Calculated properties

Compound & Symmetry & Functional & Remark & Theoretical absorption onset energy minus bandgap [eV] & Photon energy hν at the 10 per micron onset of direct absorption [eV] & Direct absorption coefficient at 589 nm [per μm] & Ideal solar conversion efficiency of a 0.5 micron thick PV cell without phonon-assisted absorption [%] \\
\hline
Sr$_2$PdO$_3$ & Immm & r2SCAN shifted to the HSE06 gap & - & 1.43 & 3.56 & 0.00 & 2.1 \\
Rb2K5O2I3 & I4/mmm & r2SCAN+rVV10 shifted to the HSE06 gap & - & 0.14 & 5.02 & 0.00 & 10.4 \\
low-temperature monoclinic BaBiO3 & P21/c & r2SCAN shifted to the HSE06 gap & - & 1.09 & 1.81 & 56 & 7.3 \\
SrAu2SnS4 & I222 & r2SCAN+rVV10 shifted to the HSE06 gap & - & 1.18 & 2.96 & 0.078 & 6.1 \\
double perovskite Ca$_2$ScOsO$_6$ & - & r2SCAN shifted to the HSE06 gap & - & 0.61 & 2.91 & 0.00 & 7.0 \\
Pm$_6$ReO$_{12}$ & R-3 & r2SCAN shifted to the HSE06 gap & 4f levels left out & 0.09 & 3.93 & 0.00 & 7.5 \\
CuSc$_2$NpO$_8$ & C2/m & r2SCAN shifted to the HSE06 gap & Its Cu is formally divalent, but has no moment here. Opposed spins weren't tried, and may lie lower and have a far wider gap, so this state and its values may be false & 0.83 & 2.95 & 0.021 & 11.0 \\
Na$_3$Y$_3$NpSe$_8$ & R-3m & r2SCAN+rVV10 shifted to the HSE06 gap & - & 0.14 & 3.17 & 0.00 & 9.8 \\
Cd$_2$Pd$_3$O$_8$ & R-3m & r2SCAN shifted to the HSE06 gap & - & 0.20 & 3.32 & 0.00 & 6.5 \\
CdZnGe$_2$P$_4$ & I-4 & r2SCAN shifted to the HSE06 gap & - & 0.15 & 2.59 & 2.1 & 20.9 \\
EuTmCuS$_3$ & Cmcm & r2SCAN shifted to the HSE06 gap & 4f levels left out & 0.06 & 1.66 & 9.4 & 29.6 \\
Tl$_2$TbScTe$_4$ & P2/m & r2SCAN+rVV10 shifted to the HSE06 gap & 4f levels left out & 1.21 & 2.30 & 2.6 & 6.5 \\
Bi$_2$NiGaO$_6$ & R3 & r2SCAN+U shifted to the HSE06 gap & - & 0.27 & 1.34 & 22 & 24.2 \\
CaY$_2$MoO$_6$ & P1 & r2SCAN+U shifted to the HSE06 gap & - & 0.14 & 4.76 & 0.44 & 6.7 \\
BiSAt & P2$_1$/m & r2SCAN+rVV10 shifted to the HSE06 gap & - & 0.22 & 2.35 & 1.0 & 18.7 \\
LiBaNpTe$_3$ & Cmcm & r2SCAN+rVV10 shifted to the HSE06 gap & - & 0.26 & 2.86 & 4.9 & 25.1 \\
Rb3Bi2ScS6 & C2/m & r2SCAN shifted to the HSE06 gap with spin–orbit coupling & - & 0.29 & 2.44 & 0.14 & 15.4 \\
Cs$_2$AcPuS$_4$ & P2/m & r2SCAN+rVV10 shifted to the HSE06 gap & - & 0.45 & 4.11 & 0.00 & 8.5 \\
ordered Zr$_{0.5}$Ti$_{0.5}$S$_2$ & C2/m & r2SCAN+rVV10 shifted to the HSE06 gap & - & 0.36 & 1.85 & 20 & 24.5 \\
AlSe & R-3m & r2SCAN+rVV10 shifted to the HSE06 gap & - & 1.17 & 3.51 & 0.00 & 3.2 \\
Rb$_3$K$_2$AuSb$_2$ & R-3m & r2SCAN+rVV10 shifted to the HSE06 gap & - & 0.48 & 2.30 & 1.5 & 16.4 \\
Cs$_2$CuCl$_5$ & I4mm & r2SCAN+rVV10 shifted to the HSE06 gap & - & 0.27 & 1.37 & 38 & 22.7 \\
Ni$_3$GeS$_4$ & C2 & r2SCAN shifted to the HSE06 gap & - & 0.04 & 1.15 & 73 & 30.0 \\
LiCrGeS$_3$ & P2$_1$/m & r2SCAN+rVV10 shifted to the HSE06 gap & - & 0.13 & 2.04 & 10 & 24.6 \\
CsCuZrSeS$_2$ & Cmcm & r2SCAN+rVV10 shifted to the HSE06 gap & - & 0.04 & 2.50 & 5.3 & 27.8 \\
SrYAgS$_3$ & C2/m & r2SCAN shifted to the HSE06 gap & - & 0.86 & 3.60 & 0.11 & 9.5 \\
MgHg$_2$Se$_3$ & Imm2 & r2SCAN+rVV10 shifted to the HSE06 gap & - & 0.07 & 2.31 & 8.5 & 29.1 \\
Ba$_4$Np$_3$S$_{10}$ & I4/mmm & r2SCAN+rVV10 shifted to the HSE06 gap & - & 0.15 & 2.93 & 0.00 & 11.1 \\
Pr$_5$C$_2$Br$_9$ & P2$_1$/c & r2SCAN+rVV10 shifted to the HSE06 gap & 4f levels left out & 0.02 & 2.52 & 0.00 & 19.1 \\
CrSnSe2 & P1 & r2SCAN shifted to the HSE06 gap & - & 0.25 & 1.85 & 15 & 25.8 \\
C$_{12}$H$_{12}$N$_2$O$_3$S & P-1 & r2SCAN+rVV10 shifted to the HSE06 gap & - & 0.01 & 4.00 & 0.00 & 9.6 \\
CsLiMgPo$_2$ & I-4m2 & r2SCAN+rVV10 shifted to the HSE06 gap & - & 0.08 & 3.35 & 0.00 & 14.5 \\